[PBE] CdMnBr₂Cl₂, two-dimensional structure (remark: doubtful: it includes the strain energy of another functional's geometry): E_mix (reference: CdMnCl₄ and CdMnBr₄ sheets of the same type) = -0.118 meV per atom